DFT results

Be1 Cu2 Ge1 Te4 [I-4, no. 82], neutral interstitial F (F_i), 40-atom supercell / GGA-PBEsol / calculated gap between filled and empty levels: 0.000 eV
Al2 In2 N1 P3 [P3m1, no. 156] / r²SCAN / calculated gap between filled and empty levels: 0.000 eV
Pb6Sn2Se3Te5 [Amm2], neutral Te vacancy (site 4 of 4), 32-atom cell / r²SCAN / calculated gap between filled and empty levels: 0.000 eV
As3 Ga3 In1 P1 [P1, no. 1], Pb replacing Ga (Pb_Ga) (next to 3 As and 1 P), 1/12 substitution / GGA-PBEsol / calculated gap between filled and empty levels: 0.000 eV
Cu1 Hf1 S4 Sc1 [Imma, no. 74] / GGA-PBEsol / calculated gap between filled and empty levels: 0.000 eV
Ba2TbSbO6 [Fm-3m], In substituting for Tb, 1 in 4 / HSE / calculated gap between filled and empty levels: 3.199 eV / net spin moment of the cell: 18 μB / largest spin moment on one atom: 5.870 μB
Ga1 Ni5 Se2, neutral Se-on-Ga antisite defect (Se_Ga) in a sheet, 32-atom supercell / r2SCAN+rVV10 / calculated gap between filled and empty levels: 0.000 eV
La7Rh3 [P63mc], Ni substituting for Rh, 1 in 12 / HSE (remark: doubtful: the moment doesn't fit the electron count, so bands are partly filled on this k-mesh) / calculated gap between filled and empty levels: 0.000 eV / net spin moment of the cell: 5.757 μB / largest spin moment on one atom: 0.129 μB
Cr1 In1 S3, neutral In vacancy (V_In) in a sheet, 20-atom supercell / GGA-PBEsol / calculated gap between filled and empty levels: 0.000 eV
LaPd3S4 [Pm-3n] / HSE / calculated gap between filled and empty levels: 0.000 eV
Ga3 Ti4 V1 [I4/mmm, no. 139] / HSE / calculated gap between filled and empty levels: 0.000 eV
In2AlBSb4 [Pmm2], Ga substituting for B, 1 in 4 / LDA / calculated gap between filled and empty levels: 0.079 eV
Ta2Nb5N7 [P-6m2], C substituting for N (site 3 of 4), 4.76% C / r2SCAN+SOC / calculated gap between filled and empty levels: 0.000 eV
BaSi2 [P4332], neutral Si vacancy, 24-atom cell / rev-vdW-DF2 / calculated gap between filled and empty levels: 0.000 eV
O12 V5 [P1, no. 1] / HSE / calculated gap between filled and empty levels: 2.495 eV / largest spin moment on one atom: 0.752 μB
Ba2 La1 O6 Ru1 [P-1, no. 2] / LDA (remark: not the ground state; doubtful: the moment doesn't fit the electron count, so bands are partly filled on this k-mesh) / calculated gap between filled and empty levels: 0.000 eV
Ge2 S1 Sb4 Te7 [Cm, no. 8], neutral Te vacancy (V_Te) (site 3 of 7), 42-atom supercell / mBEEF / calculated gap between filled and empty levels: 0.016 eV
Se3 Ti1 [P2_1/m, no. 11], P replacing Se (P_Se) (site 3 of 3), 1/24 substitution / HSE06+D3(BJ) / calculated gap between filled and empty levels: 0.000 eV
Eu2 S4 Si1 [P2_1/m, no. 11], Lu replacing Eu (Lu_Eu) (site 2 of 2), with 25% lutetium / r²SCAN / calculated gap between filled and empty levels: 0.000 eV
Al2 Bi1 La1 O6 [Imm2, no. 44], P replacing O (P_O) (site 2 of 3), with 4.17% phosphorus / HSE (remark: doubtful) / calculated gap between filled and empty levels: 0.900 eV
In2Sb2S3Te3 [R3m], Zn substituting for In (next to 6 S), 12.5% Zn / HSE06+D3(BJ) / calculated gap between filled and empty levels: 0.000 eV
Al2 N3 Sc1 [Cm, no. 8], C replacing N (C_N) (site 2 of 6), with 16.7% carbon / HSE / calculated gap between filled and empty levels: 0.000 eV
BiSbTe [Pnma], Sn substituting for Sb, 1 in 8 / r2SCAN+D3(BJ)-ATM+SOC / calculated gap between filled and empty levels: 0.000 eV
Mn2 O6 Sn1 Zn1 [R3, no. 146], neutral Mn-on-Sn antisite defect (Mn_Sn), 40-atom supercell / HSE / calculated gap between filled and empty levels: 1.318 eV / net spin moment of the cell: 35 μB / largest spin moment on one atom: 4.482 μB
Ga7PAs2Sb4 [Imm2] / TPSS / calculated gap between filled and empty levels: 0.168 eV
Al1 As4 Ga6 Sb3 [Cm, no. 8], Bi replacing Sb (Bi_Sb) (site 3 of 3), 1/9 substitution / LDA / calculated gap between filled and empty levels: 0.000 eV
gamma-GaSe [R3m, no. 160], Co replacing Se (Co_Se) (site 2 of 2), 1/14 substitution / r2SCAN+rVV10 (remark: doubtful: the run may have ended in a false, metastable or unconverged electronic or spin state) / calculated gap between filled and empty levels: 0.000 eV
4H-Ge, substitutional Li (Li_Ge) (site 1 of 2), 1/32 substitution / r2SCAN+rVV10 / calculated gap between filled and empty levels: 0.000 eV
y-Y2Si2O7, W replacing Y (W_Y), 1/8 substitution / rMS-RPBEl / calculated gap between filled and empty levels: 2.004 eV
MgGaSnN3 [Cc], neutral Ga vacancy, 36-atom cell / LDA / calculated gap between filled and empty levels: 0.168 eV
Mg1 O3 V1 [Cmcm, no. 63] / r2SCAN0 / calculated gap between filled and empty levels: 5.311 eV / largest spin moment on one atom: 0.798 μB
As1 In3 P2 [Pm, no. 6], Sb replacing P (Sb_P) (site 3 of 4), with 25% antimony / r2SCAN+D3(BJ)-ATM+SOC / calculated gap between filled and empty levels: 0.000 eV